Within DFT (r2SCAN), a Zn atom (with a share of the trapped electrons; neighbours O at 1.96 and 2.00 Å; nearest metal Ga at 2.49 Å; 1.65 Å from the defect) at an O vacancy (charge 0; the missing O was bonded to 2 Ga and 2 Zn; nearest metals Ga at 1.4 Å, Zn at 1.6 Å, Zn at 2.3 Å, Ga at 2.4 Å and Zn at 3.5 Å) in amorphous InGaZnO4 (remark: such values missed their lab check; a learned potential made the glass) is found to have a ⁶⁷Zn quadrupolar coupling constant C_Q of 37.7 MHz and an asymmetry parameter of the nuclear quadrupole interaction of 0.68.

A Zn atom (bonded to 4 O; 3.18 Å from the defect) at an O vacancy (charge +2; the missing O was bonded to 2 In and 2 Zn; nearest metals In at 2.0 Å, Zn at 2.4 Å, In at 2.5 Å, Zn at 3.2 Å and Zn at 3.3 Å) in In-Ga-Zn oxide (amorphous, 1:1:2 metal atomic ratio) was studied in LAK on r2SCAN geometries (remark: such values missed their lab check; a learned potential made the glass; includes a lasting rearrangement of the glass), where its ⁶⁷Zn quadrupolar coupling constant C_Q equals -10.6 MHz.